Simulation summary

| Crystal | Functional | Remark | d_min(adatom–Rh) at the lowest-energy adsorption site [Å] | Perpendicular height over the clean surface's highest atom, in the most favorable site [Å] | net atomic charge from Bader analysis at the most stable site [e] | Absolute Hirshfeld spin moment of the adatom at its most stable site [μ_B] |
|---|---|---|---|---|---|---|
| individual Os atom on the (110) surface of Rh | DFT-PBEsol | functionals disagree on its spin | 2.45 | 1.15 | 0.04 | 0.00 |